| formula | system | functional | mean net Bader charge of Ge [e] | mean net Bader charge of Hf [e] | mean net Bader charge of Zr [e] | mean net Bader charge of Ce [e] | mean net Bader charge of O [e] |
|---|---|---|---|---|---|---|---|
| antipolar orthorhombic (Pbca) Hf0.5Zr0.5O2 with Ge on 6.25% of the cation sites and Ce on 6.25% of the cation sites | stress-free, one quasi-random Hf14Zr14Ge2Ce2O64 cell | r²SCAN+rVV10 | 2.49 | 2.73 | 2.69 | 2.41 | -1.34 |